Computed values

We ran TASK on r2SCAN geometries on cubic BN (F-43m) with C on 6.25% of the N sites (5.3×10²¹ cm⁻³) (periodic array of neutral dopants, at the undoped r2SCAN lattice, no spin-orbit coupling) (remark: not checked against measurements) and found that its doping-induced valence band edge shift (aligned at the host cores) is 0.594 eV, its Bloch spectral weight of the VB edge is 85 %, its C contribution to the valence band maximum is 15 %, its doping-induced conduction band edge shift (aligned at the host cores) is 0.221 eV, its fraction of spectral weight preserved at the conduction band edge is 99 % and its fraction of the conduction band edge state on carbon is 2.0 %.
When tetragonal (P42/nmc) HfO₂ co-doped with 3.12 at.% Mg and 3.12 at.% Mo (cation basis) (σ = 0, single SQS configuration, Hf₃₀MgMoO₆₄) is calculated with r2SCAN+rVV10 (remark: this method missed its lab check; the cell is held, and may deform if free), the mean static dielectric constant at fixed strain is 54.8, the lowest principal low-frequency permittivity at constant strain, electronic plus ionic is 18.5, the middle principal static relative permittivity at fixed strain is 60.0 and the largest principal static relative permittivity ε^S is 85.7.
We ran HSE06 on r2SCAN geometries on an O atom (of a hydroxyl; neighbours Ga at 1.92 Å (which has 4 O), In at 2.24 Å (5 O); H at 0.996 Å; 1.0 Å from the defect) at interstitial H (charge -1; as a hydroxyl; nearest metals Ga at 2.6 Å, In at 2.7 Å, Ga at 2.8 Å, Ga at 2.9 Å and Ga at 3.2 Å) in amorphous oxide of In and Ga in the atomic ratio 1:5 (remark: such values missed their lab check; a learned potential made the glass; metals trap two of the electrons, and in HSE06 such forms are almost never as stable as charge +1; includes a lasting rearrangement of the glass) and found that its NQCC C_Q for ¹⁷O is 6.95 MHz and its quadrupolar asymmetry is 0.30.
We ran RPBE ΔSCF on r2SCAN+rVV10 geometries on an F atom (bonded to Al of the surface; one of 2 alike) of reacted NF3 (split into N (on Al) and 3 × F (on Al)) on bare Al(111) slab (surface coverage 0.91 nm⁻²) (remark: not checked against measurements; other products may be lower) and found that its F 1s BE shift (after adding the work function of the surface without adsorbates, reference: F attached to N in NF₃ vapor) is -6.35 eV.
When a surface O atom (bonded to 3 Al; 2.4 Å below the adsorbate-free surface's top heavy atom) beside reacted HCl (split into Cl (with no bond to the surface) and H (on O)) on hydroxylated α-Al₂O₃(0001) surface with 5.1 terminal and 5.1 bridging OH groups per nm² (surface coverage 0.73 nm⁻²) is calculated with r2SCAN on r2SCAN+rVV10 geometries (remark: other products may be lower), the net Bader charge of the oxygen atom in the ground state is -1.65 e and the Bader charge on core-ionised O, counting the hole's positive charge is -0.93 e.
We ran DFT (r2SCAN) on N on O's site near the interface of amorphous HfO2 on amorphous SiO2 (1.3 Å into the amorphous HfO2 from interface 1, at a site bonded to 3 Hf, Fermi level at the VBM of amorphous HfO2, against N2 molecules and O2 molecules) (remark: one site in one model; includes a wider rearrangement of the stack; not converged with the cell's size; an unsure charge correction; not checked against measurements) and found that its defect formation energy E_f for q = +5 is -0.04 eV.
We ran TASK on r2SCAN geometries on InSb (space group F-43m) doped with 4.5×10²⁰ cm⁻³ Ca occupying 3.12% of the In sublattice (neutral dopants in a periodic supercell, lattice constants fixed at the undoped r2SCAN+rVV10 values, without SOC) (remark: not checked against measurements) and found that its root-mean-square matrix element for hole scattering by dopants, multiplied by the cell volume, at wavevector transfer 0.48 Å⁻¹ and 0.25 eV from the band edge is 53 eV Å³.
We ran ωB97X-D3(BJ) on the product complex of the gas-phase ligand exchange Sb(N(CH3)2)3 + AlH3 → SbH(N(CH3)2)2 + AlH2(N(CH3)2) (singlet state) and found that its ΔS with respect to the free reactants at 298 K and 1 bar is -171.9 J/(mol K), its d(N–Al) of the additional bond between the reactants is 1.98 Å, its order of the additional nitrogen-aluminum bond between the two reacting species from Mayer analysis is 0.58 and its net Hirshfeld charge on the first reactant moiety is 0.09 e.
When the gas-phase protolysis TaBr5 + CH3CH(CH3)OH → Ta(CH3CH(CH3)O)Br4 + HBr is calculated with ωB97X-D3(BJ), the ΔS_rxn at 298 K and 1 bar is -13.0 J/(mol K) and the zero-point vibrational energy contribution to the heat of reaction is -10.9 kJ mol⁻¹.
We ran DD-r2SCAN on K incorporated on the Al sublattice in aluminium nitride (N↑ − N↓ equivalent to 1 μB at q = -1 and 0 μB at q = -2) (remark: such values missed their lab check) and found that its emission linewidth at 0 K for electron capture by the -1 charge state is 0.55 eV and its spectral width of the emission at T = 0 K (h⁺ capture, initial q = -2) is 0.51 eV.
We ran r2SCAN+rVV10 on an isolated Ta adatom on Ir(111) under 1.5% biaxial tensile strain and found that its minimum adatom–Ir distance at the TS of the lowest-barrier hop is 2.32 Å, its transition-state height above the clean surface's topmost atom, for the lowest-barrier hop is 1.74 Å, its Bader charge in the transition state (TS) of the easiest hop is 1.23 e and its abs(ms) of the adatom from Hirshfeld partitioning, saddle point of the lowest-barrier hop is 0.00 μ_B.
We ran DFT (r2SCAN) on substitutional Co (Ni site) at the (101) twin boundary of NiSi in the MnP structure (number of solute atoms per unit GB area = 0.99 nm⁻²) (remark: a lower structure may exist; the solute's site lies off the boundary plane) and found that its minimum Co-Si distance is 2.22 Å, its minimum Co-Ni distance is 2.61 Å, its Q_Bader of solute Co is -0.70 e and its change in grain boundary normal expansion with respect to the clean boundary is 0.00 Å.
We ran DFT (PBEsol) on diffusion of the pair of substitutional Cu and a vacancy on Rh sites along the Σ3 (112)[11̄0] symmetric tilt grain boundary in CsCl-type RhAl (remark: not checked against measurements; a path might leave an antisite behind) and found that its [111̄] migration barrier is 3.60 eV, its migration barrier along the easiest direction, referenced to bulk is -0.08 eV and its migration barrier in the easiest direction minus the bulk's, plus the segregation energy is -0.91 eV.
When a Zn atom (neighbours O at 1.89, 1.91, 1.98 and 2.38 Å; nearest metal Ga at 2.79 Å; 2.49 Å from the defect) at an O vacancy (charge +2; the missing O was bonded to 4 Zn; nearest metals Zn at 2.2 Å, Zn at 2.5 Å, Zn at 2.6 Å, Ga at 3.3 Å and Ga at 3.6 Å) in amorphous phase of In-Ga-Zn-O with 1:1:2 cation stoichiometry is calculated with r2SCAN ΔSCF (remark: not checked against measurements; a learned potential made the glass; without the cell's charged background, about 0.2 eV higher per unit of positive charge), the Zn 2p XPS binding energy shift vs. the mean over Zn atoms in the defect-free film is 0.96 eV.
We ran r2SCAN on HSE06 geometries on Al on Ga's site next to F on N's site in wurtzite GaN (P63mc) (charge +1, spin 1/2, about Cs symmetry, nucleus: Al with 1 F at 1.81 Å and 3 N at 1.85 to 1.86 Å, part of the defect, 3.56 Å from the atom with the most spin) (remark: this charge is never the stable one; the isotropic part lacks core polarization) and found that its ²⁷Al isotropic hyperfine coupling constant is 1.97 MHz and its axial part b of the aluminum-27 hyperfine interaction (A∥ = A_iso + 2b) is 1.33 MHz.
When a free-standing (001) slab of monoclinic (P21/c) ZrO₂ with 6 cation layers (2×1 cell, bare, doped with 1 N for O and 1 F for O per 54 Å² cell, dopants in the second cation layer) is calculated with LDA on r2SCAN+rVV10 geometries (remark: not checked against measurements), the energy of solution of N from HF and NH₃, releasing H₂O is 1.676 eV per N and the vacuum-level step change ΔΔE_vac (doped minus undoped, dopant side minus opposite side) is -0.01 eV.